r2SCAN predicts that an N dangling bond (backed by two Si) near the interface of Si3N4 on the polar faces of Al0.25Ga0.75N (2.4 Å into the amorphous Si3N4 from interface 2, the N face, (000-1), of Al0.25Ga0.75N against Si3N4, total charge 0, reaction: N-H + H′2 → N-H′ + HH′) (remark: one path at one site in one model; an end point may not be fully relaxed; more than one step, with one saddle converged; not checked against measurements) has an energy of the transition state with respect to a lone neutral passivated site and a free H2 molecule of 1.52 eV.